Computed values

At the PBEsol level, TaNb₃Au in Cmmm shows a cell volume per atom of 17.4 A^3/atom.